Bi2O2(SO3) (P1), (100) surface by DFT-r2SCAN => surface formation energy 0.47 J/m^2
Y2HfN3 (P-3m1) by DFT-r2SCAN => magnetization M 0.00 μB/atom